First-principles data

When Ti<sub>2</sub>NbAl<sub>9</sub> (C2/m) is calculated with PBEsol, the ΔE<sub>f</sub> is -0.4 eV per atom.
We ran r2SCAN on Pb<sub>5</sub>CdSe<sub>6</sub> (P-3m1) (at a pressure of 2 GPa) and found that its computed bandgap is 0.7 eV.
When Cd<sub>3</sub>MnS<sub>3</sub>Se (Amm2) is calculated with PBEsol, the hole conductivity effective mass (directional harmonic mean) is 0.278 m_0, the largest local magnetic moment (spin contribution) is 4.256 Bohr magnetons and the 50th-percentile optical transition energy is 4.910 eV.
We ran r2SCAN on HfTi<sub>2</sub>Se<sub>6</sub> (C2/m) and found that its unit-cell parameter a is 12.63 Å, its b-axis length is 4.891 Å, its c-axis lattice parameter is 8.307 Å, its mass density is 5.689 g/cm³, its mean nearest-neighbour distance is 2.538 Å and its lattice parameter β (conventional cell) is 121.7 °.
When Cs<sub>2</sub>NiTeO<sub>6</sub> (P-3m1) is calculated with PBEsol, the total (electronic + ionic) dielectric constant is 10.
We ran r2SCAN on Fe<sub>5</sub>GaSn<sub>2</sub> (P4/mmm) (remark: doubtful) and found that its ΔE<sub>f</sub> is 0.2 eV per atom.
When Cd<sub>3</sub>Be<sub>5</sub>Te<sub>8</sub> (R3m) is calculated with r2SCAN (remark: doubtful), the average electron effective mass is 0.23 m_0.
We ran HISS on Fe<sub>7</sub>Ni<sub>2</sub> (P-3m1) (remark: doubtful: the cells may be in different spin or electronic states, so their differences needn't come from the stated change) and found that its magnetization M is 2.5 μB/atom.
When Y2Ni3InGe4 (P-4m2) is calculated with PBEsol, the ΔE<sub>f</sub> is -0.6 eV per atom.
When FeCu4S5 (I-4) is calculated with BEEF-vdW, the density of states within about 0.2 eV of the Fermi energy is 0.669 states/eV per atom, the spin polarization near the Fermi level is 39.73 % and the largest local magnetic moment (spin contribution) is 2.680 Bohr magnetons.
When MnAu<sub>2</sub>Sn (Fm-3m) (under uniaxial strain of +1.5% in the [111] direction) is calculated with PBEsol, the density of states within about 0.2 eV of the Fermi energy is 0.316 states/eV per atom, the ⟨v<sub>F</sub>⟩ is 7.835 10⁵ m/s, the spin polarization near the Fermi level is -36.26 %, the largest local magnetic moment (spin contribution) is 3.903 Bohr magnetons, the MCA energy (positive for easy-axis anisotropy) is 0.039 meV/atom and the MAE density (easy axis if positive) is 0.344 MJ/m³.
We ran WC+SOC on a nanosheet of Re<sub>2</sub>S<sub>2</sub>SeTe (in the W<sub>2</sub>S<sub>2</sub>SeTe lattice) and found that its density of states within about 0.2 eV of the Fermi energy is 0.430 states/eV per atom.